Simulation summary

Calculations on a (112̄0)-oriented surface of Mg₂ScNbO₆ (R3) (O termination above O and O, from the bulk band edges) with hybrid DFT (HSE06) yield an electron affinity of 2.70 eV.

With DFT (r2SCAN), we obtain for a (100)-oriented surface of orthorhombic Sr₂Si (Pnma) (Sr termination above Sr, from the bulk band edges) an electron affinity of 1.63 eV.